Relaxed structures from a DFT study of an O vacancy holding one H in amorphous In-Ga-Mg oxide (In:Ga:Mg = 1:1:1)

They can include metastable forms and reference structures, such as a clean host or a free molecule. Learned potentials proposed many of the starting structures, and made any amorphous part.

A periodic cell (Ga22HIn22Mg22O87, charge +1), relaxed in r2SCAN:
154
Lattice="12.3626 0 0 0 12.3626 0 0 0 12.3626" pbc="T T T"
O 1.129 1.749 0.017
O 4.872 3.431 0.347
Mg 2.697 3.003 0.444
Ga 5.007 5.282 0.599
O 6.649 6.095 0.687
In 3.022 9.331 0.734
Ga 0.154 8.12 0.882
Ga 10.654 5.411 0.973
O 0.093 6.285 0.963
O 8.994 4.507 1.056
In 6.816 9.689 1.13
O 5.957 0.786 1.151
O 4.966 8.479 1.206
O 10.925 9.013 1.192
Mg 4.326 12.099 1.16
Mg 11.09 11.017 1.411
O 8.34 8.267 1.515
O 0.684 11.595 1.548
Mg 12.213 2.917 1.591
O 8.319 11.169 1.554
O 3.449 1.468 1.705
In 8.015 0.913 1.909
O 9.933 1.909 1.903
Ga 5.229 2.361 1.897
Mg 1.889 5.63 1.931
O 1.707 3.698 1.977
O 3.964 5.948 2.027
O 1.651 8.467 1.97
Mg 7.923 6.225 2.169
O 7.082 2.688 2.521
O 9.942 6.488 2.589
Ga 9.872 8.33 2.632
O 3.512 10.87 2.568
O 11.332 4.416 2.696
Ga 4.927 7.375 2.73
Mg 9.337 3.681 2.847
Ga 1.75 11.353 3.022
O 6.412 10.149 3.208
O 0.082 1.887 3.32
In 2.223 2.182 3.297
O 10.55 11.278 3.26
Ga 8.607 10.933 3.356
O 4.735 3.144 3.542
Ga 11.569 6.16 3.541
O 6.582 7.174 3.514
O 1.131 6.286 3.703
In 10.606 0.94 3.823
O 7.961 4.825 3.826
O 11.484 8.105 3.843
Mg 1.094 8.365 3.83
Ga 4.738 10.299 3.869
O 8.342 0.261 4.038
O 4.111 8.473 4.03
O 9.056 9.295 4.074
Ga 6.589 3.415 4.15
O 0.71 10.425 4.245
O 2.162 0.288 4.431
Mg 11.975 3.511 4.387
H 5.182 0.527 4.507
O 10.049 2.844 4.658
Mg 7.231 8.894 4.731
Mg 10.989 9.878 4.664
O 1.973 3.481 4.942
Mg 3.932 4.332 4.938
Ga 7.136 6.045 4.95
O 5.823 4.818 5.319
O 11.55 5.29 5.255
Ga 0.767 11.868 5.516
O 4.037 10.589 5.603
O 11.515 0.336 5.73
O 7.233 2.477 5.692
O 1.729 8.243 5.713
Mg 7.346 0.189 5.782
In 1.285 5.92 5.799
Ga 3.452 8.773 5.764
O 6.855 10.551 5.782
In 4.04 0.477 5.852
O 7.472 7.426 6.046
Ga 8.96 3.117 6.099
O 3.324 5.834 6.138
O 4.177 2.994 6.527
O 10.967 9.782 6.618
Ga 2.313 2.954 6.725
O 8.595 4.839 6.833
In 10.501 5.972 6.873
O 1.328 10.967 6.98
O 2.542 1.163 7.248
In 5.959 3.858 7.21
In 0.42 8.977 7.204
O 1.021 4.117 7.292
O 4.408 8.363 7.257
O 8.472 0.197 7.368
O 0.144 6.832 7.385
In 5.708 10.23 7.39
O 5.5 0.287 7.477
In 10.49 0.489 7.623
O 10.006 2.63 7.593
Ga 4.073 6.56 7.671
O 9.721 7.496 7.964
O 5.713 5.816 8.076
In 7.558 6.997 8.081
Mg 11.857 3.223 8.236
In 9.642 9.63 8.236
O 12.311 1.294 8.522
O 7.596 9.167 8.481
O 7.051 2.856 8.629
Mg 7.158 0.735 8.717
O 10.831 4.936 8.743
Mg 0.807 5.49 8.743
In 1.391 12.09 8.689
In 4.22 1.333 8.891
In 8.86 3.948 9.041
O 2.73 6.339 9.013
O 0.866 9.44 9.171
O 10.467 11.369 9.167
O 5.406 10.33 9.385
O 4.237 3.321 9.551
O 8.309 5.959 9.736
O 3.166 12.165 9.674
O 0.608 3.709 9.937
In 10.444 6.744 9.937
Ga 7.04 9.955 10.111
Mg 3.416 4.954 10.314
In 1.874 7.956 10.264
O 10.2 8.831 10.311
O 7.821 11.665 10.257
O 5.841 1.166 10.375
O 0.263 6.457 10.41
O 10.215 1.729 10.644
In 11.773 10.226 10.618
In 12.265 1.841 10.668
In 6.022 3.271 10.67
Mg 4.072 10.743 10.697
O 0.564 12.051 10.721
Ga 9.492 0.006 10.945
O 8.011 3.668 11.034
O 4.897 5.809 11.184
O 3.645 8.702 11.151
Ga 0.506 4.875 11.471
O 7.213 8.737 11.459
Ga 6.626 0.174 11.732
Mg 5.458 7.646 11.686
Mg 8.117 5.498 11.796
O 0.846 9.046 11.82
O 2.285 4.797 11.931
O 9.875 6.547 11.96
O 10.534 11.29 11.966
O 8.252 0.994 12.14
Mg 9.296 8.474 12.129
O 5.648 10.992 12.148
Mg 9.367 2.773 12.271
O 11.488 3.927 12.312
O 2.992 11.31 12.314
Ga 1.439 12.273 12.352

A periodic cell (Ga22HIn22Mg22O87, charge +1), relaxed in HSE06:
154
Lattice="12.3626 0 0 0 12.3626 0 0 0 12.3626" pbc="T T T"
O 4.887 3.454 0.348
Mg 2.69 2.999 0.451
Ga 5.002 5.309 0.584
O 6.66 6.071 0.682
In 3.023 9.355 0.716
Ga 0.152 8.146 0.895
O 9.006 4.503 1.048
Ga 10.657 5.425 0.97
O 0.078 6.324 1.038
In 6.81 9.689 1.137
O 5.937 0.813 1.152
O 4.955 8.494 1.2
O 10.911 9.022 1.182
Mg 4.312 12.125 1.177
Mg 11.112 11.01 1.397
O 8.333 8.276 1.503
O 0.687 11.607 1.539
Mg 12.212 2.944 1.603
O 8.281 11.192 1.553
O 3.449 1.499 1.736
In 7.988 0.925 1.938
O 9.907 1.905 1.923
Ga 5.223 2.394 1.91
Mg 1.88 5.614 1.94
O 1.699 3.69 1.982
O 3.95 5.963 2.006
O 1.64 8.556 1.967
Mg 7.917 6.226 2.159
O 7.08 2.69 2.534
O 9.927 6.487 2.585
Ga 9.866 8.324 2.612
O 3.503 10.883 2.565
O 11.32 4.425 2.699
Ga 4.914 7.375 2.714
Mg 9.327 3.691 2.845
Ga 1.736 11.335 3.016
O 6.396 10.135 3.213
O 10.554 11.294 3.235
O 0.065 1.913 3.336
In 2.2 2.182 3.311
Ga 8.63 10.941 3.336
Ga 11.579 6.173 3.514
O 6.567 7.178 3.501
O 4.763 3.181 3.558
O 1.141 6.292 3.707
In 10.598 0.948 3.819
O 7.951 4.836 3.823
O 11.491 8.105 3.795
Mg 1.098 8.363 3.822
Ga 4.718 10.273 3.846
O 8.338 0.248 4.045
O 4.093 8.459 4.015
O 9.061 9.304 4.048
Ga 6.597 3.426 4.162
O 0.692 10.418 4.237
O 2.124 0.274 4.419
Mg 11.922 3.528 4.383
H 5.12 0.576 4.519
Mg 11 9.864 4.629
O 10.035 2.841 4.667
Mg 7.242 8.909 4.729
O 2.035 3.473 4.948
Ga 7.123 6.064 4.929
Mg 3.955 4.33 4.984
O 11.552 5.31 5.242
O 5.84 4.83 5.343
Ga 0.738 11.854 5.505
O 4.035 10.562 5.584
O 11.483 0.308 5.721
O 7.238 2.488 5.699
O 1.73 8.255 5.704
Mg 7.353 0.169 5.793
In 1.291 5.922 5.788
Ga 3.461 8.74 5.755
O 6.854 10.543 5.803
In 4.011 0.391 5.864
O 7.481 7.426 6.037
Ga 8.962 3.101 6.12
O 3.324 5.875 6.132
O 4.18 3.08 6.646
O 10.976 9.694 6.565
Ga 2.327 2.961 6.731
O 8.617 4.823 6.857
In 10.527 5.95 6.881
O 1.304 10.981 6.982
O 2.563 1.167 7.228
In 5.997 3.885 7.222
In 0.43 8.969 7.192
O 1.013 4.104 7.278
O 4.415 8.362 7.253
O 8.471 0.209 7.374
O 0.163 6.815 7.372
In 5.723 10.201 7.403
O 5.485 0.28 7.476
In 10.487 0.47 7.622
O 10.006 2.614 7.612
Ga 4.079 6.558 7.681
O 9.732 7.463 7.962
O 5.728 5.835 8.081
In 7.576 6.993 8.071
Mg 11.857 3.212 8.236
In 9.676 9.583 8.201
O 12.307 1.281 8.52
O 7.629 9.156 8.481
O 7.054 2.856 8.637
Mg 7.16 0.73 8.714
O 10.829 4.927 8.749
Mg 0.824 5.481 8.729
In 1.401 12.102 8.676
In 4.233 1.357 8.871
In 8.854 3.962 9.034
O 2.74 6.328 9.021
O 10.546 11.287 9.066
O 0.866 9.391 9.154
O 5.442 10.331 9.392
O 4.25 3.295 9.645
O 3.179 12.181 9.642
O 8.315 5.955 9.728
O 0.594 3.668 9.921
In 10.45 6.73 9.94
Ga 7.084 9.958 10.103
Mg 3.436 4.957 10.338
In 1.867 7.944 10.266
O 10.205 8.808 10.305
O 7.858 11.665 10.286
O 5.859 1.131 10.364
O 0.271 6.425 10.409
In 11.767 10.215 10.579
O 10.232 1.702 10.708
In 12.269 1.804 10.655
In 6.047 3.207 10.698
Mg 4.086 10.769 10.684
O 0.577 12.029 10.703
O 8.016 3.665 11.027
Ga 9.46 0.031 11.054
O 3.62 8.742 11.139
O 4.835 5.905 11.214
Ga 0.511 4.827 11.432
O 7.206 8.755 11.461
Mg 5.424 7.708 11.668
Ga 6.612 0.167 11.754
Mg 8.118 5.494 11.792
O 0.823 9.031 11.8
O 2.27 4.768 11.924
O 9.874 6.541 11.952
O 10.549 11.278 11.953
Mg 9.292 8.462 12.119
O 8.223 1.015 12.173
O 5.642 10.998 12.173
Mg 9.364 2.786 12.292
O 11.501 3.95 12.327
O 3.001 11.332 12.311
Ga 1.437 12.268 12.338
O 1.137 1.739 12.355

A periodic cell (Ga22In22Mg22O88), relaxed in r2SCAN:
154
Lattice="12.3626 0 0 0 12.3626 0 0 0 12.3626" pbc="T T T"
O 1.135 1.736 0.02
Ga 1.459 12.253 0.019
O 4.878 3.441 0.345
Mg 2.71 2.996 0.446
Ga 5.024 5.294 0.621
O 6.682 6.074 0.653
In 3.141 9.361 0.841
Ga 0.185 8.139 0.885
O 9.013 4.501 1.034
Ga 10.675 5.41 0.957
O 0.103 6.304 0.992
O 5.966 0.782 1.112
In 6.871 9.698 1.079
O 5.054 8.462 1.2
O 10.94 9.009 1.179
Mg 4.352 12.085 1.258
Mg 11.082 11.014 1.398
O 8.369 8.247 1.474
O 8.423 11.16 1.474
Mg 12.216 2.906 1.577
O 0.725 11.578 1.585
O 3.456 1.471 1.703
In 8.024 0.884 1.885
O 9.947 1.9 1.863
Ga 5.242 2.341 1.89
Mg 1.914 5.636 1.922
O 1.717 3.701 1.971
O 3.995 6.003 2.045
O 1.688 8.475 1.971
Mg 7.948 6.198 2.142
O 7.1 2.672 2.489
O 9.957 6.476 2.572
Ga 9.881 8.32 2.615
O 3.612 10.835 2.65
O 11.342 4.402 2.682
Mg 9.35 3.652 2.822
Ga 4.976 7.443 2.78
Ga 1.858 11.309 3.04
O 6.596 10.166 3.141
O 0.075 1.873 3.302
In 2.209 2.163 3.281
Ga 8.555 10.875 3.308
O 10.559 11.235 3.25
O 4.749 3.189 3.493
Ga 11.594 6.151 3.508
O 6.658 7.114 3.48
O 1.155 6.285 3.691
In 10.596 0.899 3.794
O 7.986 4.777 3.815
O 11.504 8.091 3.822
Mg 1.097 8.371 3.824
O 8.389 0.238 3.979
Ga 6.586 3.397 4.117
O 4.402 8.576 4.126
O 9.067 9.254 4.071
O 0.745 10.417 4.243
Ga 5.144 10.744 4.176
O 5.387 0.247 4.43
Mg 11.971 3.492 4.376
O 2.174 0.307 4.458
O 10.055 2.816 4.64
Mg 10.977 9.856 4.647
Mg 7.195 8.799 4.659
O 1.955 3.473 4.923
Mg 3.934 4.328 4.891
Ga 7.181 5.998 4.943
O 11.561 5.286 5.229
O 5.826 4.814 5.305
Ga 0.756 11.862 5.492
Mg 7.177 0.263 5.594
O 11.506 0.331 5.706
O 7.221 2.481 5.665
O 1.787 8.228 5.681
Ga 3.504 8.835 5.698
O 6.633 10.441 5.662
In 1.292 5.923 5.78
O 3.954 10.657 5.779
In 3.985 0.553 5.883
O 7.513 7.389 6.025
Ga 8.953 3.093 6.07
O 3.309 5.734 6.179
O 4.175 2.926 6.431
O 10.989 9.742 6.597
Ga 2.307 2.984 6.714
O 8.612 4.823 6.795
In 10.504 5.965 6.842
O 1.276 10.991 6.985
O 8.403 0.172 7.215
In 5.922 3.843 7.188
In 0.468 8.975 7.175
O 2.508 1.222 7.33
O 0.995 4.115 7.28
O 4.366 8.35 7.255
O 0.152 6.833 7.36
In 5.572 10.274 7.382
O 5.46 0.307 7.5
In 10.43 0.459 7.566
O 9.978 2.603 7.582
Ga 4.06 6.565 7.657
O 9.723 7.473 7.951
O 5.703 5.807 8.062
In 7.542 7.01 8.063
Mg 11.843 3.196 8.232
In 9.659 9.601 8.21
O 7.602 9.18 8.431
O 12.257 1.266 8.522
Mg 7.149 0.731 8.63
O 7.042 2.858 8.599
O 10.831 4.922 8.717
Mg 0.812 5.49 8.723
In 1.379 12.107 8.685
In 4.199 1.32 8.933
In 8.846 3.953 9.004
O 2.728 6.34 9.02
O 10.448 11.362 9.127
O 0.881 9.415 9.155
O 5.394 10.308 9.391
O 4.247 3.339 9.507
O 8.304 5.958 9.711
O 3.158 12.126 9.68
O 0.611 3.676 9.919
In 10.457 6.731 9.912
Ga 7.053 9.957 10.065
O 7.818 11.68 10.205
Mg 3.429 4.963 10.308
In 1.889 7.96 10.291
O 10.216 8.82 10.283
O 5.835 1.185 10.365
O 0.27 6.436 10.401
O 10.219 1.725 10.649
In 11.786 10.222 10.591
In 12.266 1.808 10.667
In 6.023 3.286 10.659
Mg 4.075 10.726 10.728
O 0.589 12.039 10.734
Ga 9.482 0.004 10.933
O 8.019 3.664 11.005
O 4.897 5.809 11.194
O 3.649 8.7 11.208
Ga 0.52 4.846 11.438
O 7.244 8.732 11.409
Ga 6.614 0.177 11.706
Mg 5.488 7.639 11.686
Mg 8.139 5.49 11.77
O 0.821 9.048 11.798
O 2.291 4.782 11.917
O 9.894 6.534 11.931
O 10.558 11.296 11.932
O 8.245 0.991 12.111
Mg 9.329 8.465 12.104
O 5.677 10.976 12.126
Mg 9.364 2.761 12.258
O 11.508 3.932 12.303
O 3.034 11.32 12.358

A periodic cell (Ga22HIn22Mg22O87, net moment 1 μB), relaxed in r2SCAN:
154
Lattice="12.3626 0 0 0 12.3626 0 0 0 12.3626" pbc="T T T"
Mg 9.347 2.809 0.014
Mg 2.618 2.909 0.328
O 4.884 3.414 0.328
In 3.099 9.13 0.636
Ga 5.051 5.25 0.653
O 6.705 6.051 0.673
Ga 10.712 5.407 0.984
O 9.037 4.477 1.124
Ga 0.169 8.203 1.051
O 10.88 9.021 1.127
O 5.015 8.383 1.207
Mg 11.082 11.014 1.25
Mg 4.247 12.02 1.155
O 0.117 6.377 1.254
In 6.775 9.703 1.267
O 5.932 0.82 1.397
O 3.333 1.401 1.445
O 0.619 11.565 1.375
Mg 12.313 2.866 1.578
O 8.319 8.237 1.573
O 8.231 11.248 1.622
Ga 4.925 2.282 1.852
O 9.901 1.938 1.983
O 1.814 3.527 1.972
Mg 1.955 5.439 1.956
O 3.947 5.964 1.963
O 1.599 8.958 2.123
In 7.938 1.03 2.168
Mg 7.898 6.215 2.226
Ga 9.918 8.275 2.618
O 3.564 10.821 2.58
O 11.477 4.395 2.66
O 9.955 6.434 2.681
Ga 1.7 10.817 2.659
Ga 4.883 7.398 2.836
Mg 9.565 3.777 2.944
O 10.676 11.254 3.116
O 0.149 1.817 3.285
O 5.024 3.339 3.329
Ga 8.808 10.902 3.328
In 2.271 1.929 3.382
Ga 11.772 6.207 3.403
O 6.274 10.093 3.354
O 6.542 7.053 3.595
O 11.756 8.141 3.558
O 7.914 4.679 3.736
O 1.338 6.219 3.688
In 10.687 0.925 3.831
Mg 1.567 8.144 3.88
Ga 4.895 11.239 3.944
O 3.983 0.673 3.98
O 3.699 8.159 3.997
O 9.137 9.246 4.033
O 8.569 0.187 4.114
Ga 6.669 3.315 4.217
O 0.878 10.721 4.278
Mg 12.176 3.552 4.362
Mg 11.326 9.885 4.424
O 10.241 2.885 4.696
Mg 7.24 8.849 4.678
O 1.992 3.653 4.793
H 5.958 12.268 4.811
Mg 3.968 4.33 4.879
O 11.634 5.398 5.149
Ga 7.25 5.883 5.095
O 1.843 1.105 5.449
O 5.904 4.652 5.457
O 7.424 2.31 5.587
Ga 0.742 12.008 5.622
O 11.338 0.173 5.727
Ga 3.553 8.898 5.679
O 4.27 10.64 5.695
Mg 7.523 0.181 5.792
In 1.363 5.832 5.798
O 1.811 8.327 5.823
In 4.049 0.688 6.049
Ga 9.026 3.156 6.047
O 7.44 7.411 6.05
O 7.47 10.345 6.11
O 3.395 5.741 6.221
O 4.089 2.876 6.31
O 11.005 9.46 6.25
Ga 2.139 2.747 6.532
O 8.66 4.956 6.511
In 10.543 6.094 6.761
O 1.244 11.008 7.067
O 0.932 4.016 7.173
O 4.478 8.428 7.213
In 0.385 8.982 7.211
In 5.575 3.885 7.434
O 0.189 6.794 7.352
In 9.259 9.704 7.378
In 5.793 10.257 7.39
O 8.403 0.228 7.5
O 5.454 0.362 7.592
In 10.42 0.454 7.628
O 9.922 2.653 7.617
Ga 4.069 6.671 7.657
O 2.618 1.381 7.813
O 9.679 7.568 7.891
In 7.543 7.018 8.102
Mg 11.785 3.205 8.159
O 5.675 5.894 8.15
O 12.181 1.255 8.501
O 7.023 2.968 8.606
O 10.78 4.981 8.649
O 7.532 9.113 8.554
O 10.453 10.975 8.62
Mg 0.78 5.43 8.665
In 1.449 12.164 8.721
Mg 7.108 0.836 8.78
In 8.852 3.979 9.029
O 2.729 6.329 8.994
In 4.205 1.297 9.162
O 0.787 9.302 9.217
O 4.356 3.436 9.382
O 5.522 10.546 9.408
O 8.31 5.964 9.737
O 0.512 3.621 9.84
In 10.44 6.787 9.887
O 3.116 12.143 9.951
Ga 7.133 10.01 10.14
Mg 3.463 4.986 10.27
In 1.88 7.877 10.254
In 11.506 10.237 10.273
O 0.248 6.361 10.376
O 7.798 11.78 10.389
O 5.854 1.323 10.526
O 10.186 8.724 10.496
In 12.176 1.757 10.604
O 0.443 11.931 10.617
In 6.047 3.468 10.691
Mg 4.133 10.653 10.728
O 10.137 1.733 10.753
O 8.072 3.677 11.042
O 3.806 8.592 11.043
Ga 9.314 0.142 11.239
O 5.018 5.667 11.175
Ga 0.497 4.761 11.329
O 7.217 8.822 11.532
Mg 5.589 7.572 11.692
O 2.267 4.698 11.828
Mg 8.199 5.473 11.834
O 10.454 11.282 11.837
Ga 6.564 0.248 11.865
O 9.917 6.476 11.981
O 1.156 8.75 11.98
O 1.099 1.649 12.229
Mg 9.281 8.419 12.184
Ga 1.447 12.152 12.184
O 11.55 3.936 12.343
O 2.957 11.131 12.329
O 5.614 11.074 12.265
O 8.142 1.113 12.36

A periodic cell (Ga22HIn22Mg22O87, net moment 1 μB), relaxed in HSE06:
154
Lattice="12.3626 0 0 0 12.3626 0 0 0 12.3626" pbc="T T T"
O 8.136 1.117 0.005
Mg 9.339 2.814 0.008
O 11.568 3.952 0.003
Mg 2.597 2.901 0.34
O 4.924 3.436 0.317
Ga 5.05 5.278 0.626
In 3.087 9.144 0.602
O 6.714 6.05 0.654
Ga 10.708 5.409 0.987
O 9.035 4.477 1.125
Ga 0.183 8.192 1.071
O 10.897 9.012 1.128
O 4.991 8.404 1.186
Mg 11.116 10.997 1.24
Mg 4.248 12.039 1.164
O 0.112 6.375 1.293
In 6.768 9.707 1.266
O 5.93 0.84 1.392
O 0.639 11.55 1.363
O 3.346 1.431 1.474
Mg 12.301 2.897 1.607
O 8.321 8.256 1.566
O 8.204 11.26 1.62
Ga 4.94 2.312 1.842
O 3.937 5.968 1.942
O 9.877 1.944 2.009
O 1.802 3.528 1.982
Mg 1.95 5.435 1.983
O 1.615 8.96 2.127
In 7.927 1.038 2.173
Mg 7.911 6.225 2.186
Ga 9.922 8.28 2.61
O 3.559 10.849 2.587
O 11.459 4.401 2.681
O 9.953 6.444 2.667
Ga 1.705 10.812 2.664
Ga 4.836 7.419 2.799
Mg 9.551 3.785 2.955
O 10.688 11.269 3.096
O 0.144 1.827 3.294
O 5.04 3.336 3.341
O 6.255 10.095 3.349
Ga 8.833 10.917 3.298
In 2.265 1.936 3.396
Ga 11.765 6.211 3.406
O 6.501 7.075 3.541
O 11.754 8.145 3.558
O 1.329 6.215 3.71
In 10.681 0.938 3.831
O 7.907 4.714 3.766
Mg 1.566 8.137 3.883
O 3.965 0.672 4.013
O 3.687 8.158 3.998
O 9.14 9.265 4.01
Ga 4.882 11.237 3.954
O 8.574 0.184 4.105
Ga 6.681 3.321 4.227
O 0.871 10.747 4.274
Mg 12.154 3.555 4.375
Mg 11.334 9.895 4.418
O 10.228 2.891 4.712
Mg 7.254 8.885 4.669
O 2 3.648 4.8
H 5.953 12.28 4.828
Mg 3.96 4.315 4.9
Ga 7.103 5.952 4.985
O 11.621 5.402 5.154
O 1.832 1.114 5.465
O 5.889 4.653 5.46
O 7.434 2.316 5.585
Ga 0.735 12.016 5.631
O 11.332 0.185 5.723
Ga 3.552 8.896 5.678
O 4.29 10.624 5.705
Mg 7.533 0.178 5.781
In 1.355 5.816 5.802
O 1.807 8.358 5.819
O 7.457 7.387 6.004
In 4.069 0.715 6.058
Ga 9.034 3.135 6.084
O 7.476 10.327 6.124
O 3.38 5.749 6.217
O 11.009 9.478 6.244
O 4.09 2.89 6.34
Ga 2.133 2.741 6.54
O 8.699 4.882 6.713
In 10.557 6.055 6.788
O 1.213 11.017 7.084
O 0.92 4.002 7.174
O 4.485 8.411 7.197
In 0.379 8.978 7.201
O 0.204 6.785 7.338
In 5.585 3.889 7.445
In 9.264 9.678 7.368
In 5.797 10.229 7.383
O 8.402 0.239 7.486
O 5.439 0.387 7.603
In 10.418 0.439 7.622
O 9.943 2.616 7.645
Ga 4.064 6.662 7.658
O 2.625 1.388 7.821
O 9.688 7.555 7.865
O 5.683 5.895 8.121
In 7.563 6.997 8.061
Mg 11.788 3.185 8.181
O 12.176 1.227 8.518
O 7.541 9.085 8.545
O 7.019 2.96 8.601
O 10.423 10.964 8.607
O 10.814 4.984 8.676
Mg 0.761 5.422 8.666
In 1.461 12.176 8.719
Mg 7.107 0.839 8.762
In 8.835 4.027 8.955
O 2.736 6.323 8.998
In 4.208 1.302 9.166
O 0.746 9.257 9.212
O 4.384 3.431 9.413
O 5.544 10.54 9.388
O 8.323 5.984 9.72
O 0.505 3.591 9.849
In 10.443 6.778 9.894
O 3.126 12.14 9.934
Ga 7.151 10.003 10.123
In 1.877 7.87 10.241
In 11.484 10.238 10.243
Mg 3.474 4.983 10.279
O 0.258 6.345 10.381
O 7.812 11.768 10.405
O 5.859 1.301 10.523
O 10.198 8.707 10.496
In 12.183 1.732 10.608
O 0.451 11.898 10.606
In 6.075 3.421 10.697
Mg 4.154 10.664 10.715
O 10.17 1.702 10.827
O 8.084 3.688 11.007
O 3.793 8.624 11.012
O 4.985 5.734 11.179
Ga 9.316 0.129 11.278
Ga 0.505 4.741 11.321
O 7.208 8.835 11.528
Mg 5.566 7.61 11.663
O 2.271 4.663 11.815
Mg 8.198 5.476 11.808
O 10.456 11.252 11.838
Ga 6.573 0.237 11.866
O 9.915 6.471 11.98
O 1.188 8.69 11.997
O 1.127 1.623 12.201
Mg 9.284 8.416 12.179
Ga 1.452 12.134 12.168
O 2.973 11.141 12.324
O 5.615 11.081 12.276

A periodic cell (Ga22HIn22Mg22O87, charge -1), relaxed in r2SCAN:
154
Lattice="12.3626 0 0 0 12.3626 0 0 0 12.3626" pbc="T T T"
O 1.214 1.773 0.006
O 4.894 3.496 0.33
Mg 2.761 3.044 0.456
Ga 5.047 5.389 0.614
O 6.763 5.957 0.682
Ga 0.155 8.054 0.799
In 3.09 9.363 0.783
O 0.095 6.212 0.872
O 5.943 0.885 1.009
Ga 10.666 5.367 0.962
O 4.967 8.346 1.045
O 9.046 4.431 1.063
O 10.93 8.953 1.132
In 6.747 9.579 1.144
Mg 11.252 10.93 1.343
Mg 4.368 12.103 1.25
O 8.347 8.252 1.478
O 0.749 11.562 1.486
Mg 12.343 2.985 1.578
O 3.507 1.51 1.741
O 8.051 11.136 1.746
O 1.696 8.254 1.808
In 7.967 0.886 1.938
O 9.891 1.859 1.928
Ga 5.24 2.421 1.897
Mg 2.013 5.702 1.949
O 1.802 3.745 1.994
O 4.036 5.98 2.031
Mg 7.906 6.123 2.219
O 3.508 10.745 2.516
O 7.048 2.63 2.568
O 9.924 6.447 2.594
Ga 9.89 8.284 2.579
O 11.375 4.422 2.675
Ga 4.942 7.536 2.798
Mg 9.412 3.644 2.875
Ga 1.813 11.303 2.983
O 6.019 9.437 3.194
O 10.682 11.232 3.17
O 0.115 1.947 3.262
In 2.276 2.191 3.337
H 5.578 12.179 3.33
Ga 8.831 10.931 3.376
Ga 11.607 6.163 3.516
O 4.769 3.24 3.567
O 6.568 6.96 3.553
O 1.159 6.218 3.701
O 11.586 8.079 3.703
Mg 1.379 8.258 3.749
In 10.698 0.95 3.783
O 8.009 4.719 3.886
O 3.578 8.056 3.911
Ga 5.14 10.827 3.998
O 8.532 0.239 4.062
O 9.102 9.255 4.052
Ga 6.606 3.362 4.23
O 0.788 10.337 4.216
O 2.06 0.272 4.29
Mg 12.067 3.551 4.39
Mg 11.161 9.799 4.581
O 10.16 2.852 4.676
Mg 7.228 8.804 4.658
O 1.938 3.496 4.971
Mg 3.975 4.424 4.975
Ga 7.205 5.951 5.035
O 11.556 5.34 5.239
O 5.906 4.737 5.497
O 4.069 10.541 5.512
O 6.729 10.665 5.516
Ga 0.834 11.835 5.456
O 7.356 2.331 5.622
Ga 3.479 8.778 5.569
Mg 7.476 0.237 5.746
O 11.559 0.299 5.682
In 4.295 0.975 5.702
In 1.282 5.993 5.818
O 1.718 8.236 5.76
O 7.511 7.422 6.037
Ga 8.987 3.134 6.057
O 3.313 5.84 6.21
O 10.983 9.755 6.54
O 4.115 3.167 6.623
Ga 2.255 3.026 6.774
O 8.639 4.869 6.758
In 10.504 6.01 6.856
O 1.311 11.03 6.997
O 4.395 8.446 7.142
In 0.45 9.023 7.19
In 5.54 10.418 7.244
O 0.946 4.191 7.284
O 8.534 0.088 7.364
O 2.544 1.323 7.431
O 0.11 6.868 7.417
O 5.593 0.313 7.522
In 5.764 4.031 7.507
In 10.538 0.495 7.576
O 9.986 2.629 7.588
Ga 4.024 6.715 7.668
O 9.714 7.527 7.957
In 7.553 7.112 8.096
Mg 11.825 3.261 8.245
O 5.671 6.028 8.173
In 9.669 9.672 8.174
O 7.616 9.268 8.366
O 12.274 1.344 8.531
O 7.08 2.886 8.588
Mg 7.215 0.755 8.685
O 10.8 4.958 8.739
In 1.426 12.208 8.666
Mg 0.802 5.527 8.752
In 4.248 1.355 8.867
In 8.845 3.987 8.995
O 2.719 6.402 9.027
O 10.51 11.373 9.141
O 0.853 9.464 9.154
O 5.385 10.321 9.303
O 4.405 3.427 9.477
O 8.288 5.974 9.71
O 3.184 12.213 9.705
O 0.597 3.75 9.925
In 10.447 6.765 9.916
Ga 7.036 9.984 10.013
O 7.834 11.682 10.217
Mg 3.477 5.017 10.301
In 1.851 8.009 10.262
O 10.188 8.84 10.283
O 5.872 1.178 10.357
O 0.257 6.486 10.411
In 11.77 10.252 10.579
O 10.245 1.692 10.692
In 12.284 1.893 10.696
Mg 4.096 10.775 10.68
O 0.563 12.09 10.717
In 6.071 3.232 10.781
Ga 9.502 12.349 10.949
O 8.075 3.635 11.018
O 3.607 8.788 11.1
O 4.899 5.903 11.198
O 7.205 8.738 11.351
Ga 0.527 4.913 11.488
Mg 5.373 7.755 11.509
Ga 6.633 0.155 11.716
Mg 8.162 5.462 11.787
O 0.786 9.084 11.784
O 2.317 4.784 11.876
O 9.887 6.518 11.94
O 10.483 11.221 11.979
Mg 9.27 8.461 12.08
O 5.687 10.961 12.146
O 8.282 0.921 12.17
Mg 9.4 2.715 12.299
O 11.532 3.871 12.296
O 3.065 11.355 12.305
Ga 1.51 12.291 12.314
